First-principles data

At the HSE06 level, BaCdTe2 [I4/mcm, no. 140] shows a computed lowest direct bandgap of 1.97 eV, a theoretical density of 6.24 g/cm³ and an energy above the convex hull of competing phases of 68 meV per atom.
According to r2SCAN+D4, YAc3Te6 [R-3c, no. 167] has a theoretical density of 7.16 g/cm³ and an energy above the convex hull of competing phases of 52 meV per atom.
According to GGA-PBEsol, CsNa2Pb2Cl7 [I4/mmm] has a formation energy of -1.53 eV atom⁻¹.
At the r²SCAN level, GeTa2O6 [Pmn21] shows a theoretical density of 7.76 g/cm³, an energy above the convex hull of competing phases of 144 meV per atom and an E_coh of 6.66 eV atom⁻¹.
At the GW (G0W0@r2SCAN) level, Cs2OsO4Cl2 [R3m] (start: r²SCAN) shows a computed Eg of 4.61 eV.
According to r²SCAN, AlSbOF4 [Cc, no. 9] has a formation energy of -2.99 eV atom⁻¹.
At the r2SCAN+rVV10 level, Rb2NaGaP2 [Ibam, no. 72] shows a G-modulus of 16 GPa and a modulus of elasticity of 40 GPa.
According to GGA-PBE, La2ZnPdO6 [P21/c, no. 14] has a mean atomic volume of 12.8 Å³/atom.